With DD-RSH-CAM, we obtain for Cl in an interstitial position in alpha-aluminum fluoride (remark: a lower state may be missing; the carriers may be the host's own; a charge may not be stable; the host's gap may be too wide; the guest may have taken a host atom's site; this method missed its lab check) a transition level above valence band (+3/+1) of 4.24 eV and a transition level below conduction band (+3/+1) of 11.27 eV.
Calculations on an isolated system of one neutral cobalt atom and one neutral technetium atom (most stable electronic state found, E = 0 for the dissociated atoms) with scalar-relativistic MP2 (remark: not checked against measurements; far from CCSD(T), as second order isn't enough) yield an interaction energy (1.3 Å apart) of 14.76 eV, an interaction energy (1.4 Å apart) of 4.812 eV and an interaction energy (1.6 Å apart) of -3.755 eV.
Calculations on the H–Li complex (H_i–Li_Zn) in IGZO [P2/m] (Ga and Zn ordered in rows, charge +1, spin 1/2, about C1 symmetry, nucleus: Ga with 5 O at 1.85 to 2.11 Å, 1.97 Å from the atom with the most spin) with r2SCAN on HSE06 geometries (remark: the isotropic part lacks core polarization; in a test radical the isotropic part was over 25% off the all-electron value) yield an isotropic ⁶⁹Ga hyperfine coupling a of -56.0 MHz and an axial ⁶⁹Ga hyperfine coupling b (A∥ = a + 2b) of -1.08 MHz.
Calculations on an O atom (bonded to 1 In, 2 Ga and 1 Zn at 1.90 to 2.27 Å) in amorphous indium gallium zinc oxide with an atomic ratio of In:Ga:Zn = 2:1:1 (quenched sample no. 7, free of defects) with r2SCAN with semicore states (remark: such values missed their lab check; a learned potential made the glass) yield a quadrupole coupling C_Q of ¹⁷O of 4.30 MHz.
With scalar-relativistic MP2, we obtain for an isolated system of one neutral krypton atom and one neutral rubidium atom (most stable electronic state found, E = 0 for the dissociated atoms) (remark: not checked against measurements) an interaction energy (2.2 Å apart) of 4.338 eV, an interaction energy (2.4 Å apart) of 2.259 eV, an interaction energy (2.6 Å apart) of 1.165 eV, an interaction energy (2.8 Å apart) of 0.602 eV, an interaction energy (3 Å apart) of 0.318 eV and an interaction energy (3.25 Å apart) of 0.153 eV.
Calculations on interstitial F in tetragonal BaTiO3 [P4mm] (with the pure elements as reservoirs) with r2SCAN with HSE06 band edges (remark: the perfect host is probably unstable at 0 K; a lower state may be missing; not checked against measurements) yield a formation energy with Fermi level in mid gap of -0.62 eV and a most stable charge with Fermi level in mid gap of 1 e.
Calculations on wurtzite GaN with Y on 8.33% of the cation sites ((0001) film at -1% biaxial strain, one quasi-random Ga44Y4N48 cell, uniform polarization reversal through the layered hexagonal structure) with DFT (PBEsol) (remark: the same calculation in r2SCAN+rVV10 missed its lab check; real films switch at far lower fields) yield an intrinsic coercive field from the path's steepest slope (forward) of 42.6 MV/cm and an intrinsic coercive field from the path's steepest slope (backward) of 42.6 MV/cm.
Calculations on the reaction AlH(CH3)2* → Al(CH3)2* + H* on Al-terminated θ-CuAl2(001) precovered with 21.9 Cu per nm² (1.46 nm² cell) with harmonic transition-state theory on RPBE//rev-vdW-DF2 (remark: the layer has a lower arrangement that the search missed; the barrier may be too high, as the path starts above the reactants' lowest state; the surface itself rearranges; counts from the reactant's rearranged layer; the layer is metastable) yield a log10 of the reaction probability per collision from the gas (300 °C) of -2.8.
Calculations on an O atom (bonded to 2 In and 2 Zn; 2.75 Å from the defect) at an O vacancy (charge +2; the missing O was bonded to 2 In and 1 Zn; nearest metals In at 2.3 Å, Zn at 2.3 Å, In at 2.7 Å, Zn at 2.8 Å and Zn at 2.9 Å) in amorphous In-Zn-O with In:Zn = 1:3 with r2SCAN meta-GGA (remark: not checked against measurements; a learned potential made the glass; without the cell's charged background, about 0.2 eV higher per unit of positive charge; with the core hole its sign may differ) yield an initial-state O 1s binding-energy shift (relative to its element's mean in the defect-free film) of 0.10 eV and an initial-state O 1s binding-energy shift (relative to the same atom without the defect) of 0.20 eV.
With DD-RSH-CAM, we obtain for N on O's site in monoclinic ZrO2 [P21/c] (on the 4e site with 3 Zr + 1 O neighbours at a mean 2.21 Å) a distance from the N atom to its nearest neighbour, O (charge +5) of 1.23 Å, a displacement of the N atom from the lattice site (charge +5) of 1.14 Å, a distance from the N atom to its nearest neighbour, O (charge +4) of 1.30 Å, a displacement of the N atom from the lattice site (charge +4) of 1.02 Å, a distance from the N atom to its nearest neighbour, O (charge +3) of 1.24 Å and a displacement of the N atom from the lattice site (charge +3) of 0.90 Å.
Calculations on gaseous SbMe2 with ωB97M-V//PBE0-D3(BJ) yield a ground-state spin multiplicity of 2.
Calculations on Cl in an interstitial position in ditantalum nitride [P-31m] (energetically most favorable site, gaseous Cl2 as the Cl reservoir) with PBEsol on rescaled r2SCAN geometries (remark: not checked against measurements; the lowest interstitial has a host atom off its site, which may take a high barrier to reach) yield a solution energy (without zero-point energy) of 4.92 eV and a solution energy (with zero-point energy from r2SCAN) of 4.96 eV.
With DFT (PBEsol), we obtain for a single Ru atom adsorbed on a pseudomorphic Zn bilayer on Cu(111) (remark: not checked against measurements; the adatom is metastable, as it's lower once it enters or rearranges the surface; functionals disagree on its spin; the added element's arrangement is assumed) a hopping diffusion barrier in the easiest direction of 0.852 eV.
With r2SCAN meta-GGA, we obtain for B at the N position in wurtzite aluminum nitride (relaxed off-site B, interstitial–vacancy-like configuration, defect charge +4) a displacement of B from the lattice site of 1.87 Å.
With ωB97M-V//ωB97X-D3(BJ), we obtain for electron-impact cracking of CHF=CF gas to F⁺ + CHFC + 2e⁻ (parent molecule: 1,2-difluorovinyl radical) (remark: not checked against measurements) a thermochemical threshold energy at 0 K of 21.70 eV.
With r2SCAN ΔSCF on r2SCAN+rVV10 geometries, we obtain for an Al atom (in C4H10AlO4; bonded to O and C, and to 2 O of the surface) of the adsorbed product of the step O-AlMe(OiPr)* + O3 → O-AlMe(OCMe2-OOOH)* (earlier: AlMe2(OiPr) monomer binds at O-H and loses Me as CH4) on SiO2(101) (α-cristobalite, single SiOH: 4.9 nm⁻²) (areal coverage of 0.61 per square nanometer) (remark: its lab check passed, but had no case like this; its calibration, in a metal, may not carry over; the product may have lower forms) a core-level Al 2p3/2 binding energy (from the vacuum level of the adsorbate-free surface, calibrated to one measured line) of 79.55 eV.